According to r2SCAN meta-GGA, aluminum solute at the Σ9 (114)[1-10] coincidence-site-lattice symmetric tilt boundary in bcc molybdenum (replacing Mo at the most open boundary site, coverage of one solute atom per 0.84 nm²) (remark: this method missed its lab check) has a segregation energy relative to a substitutional site in bulk Mo (negative = favorable segregation) of -0.18 eV.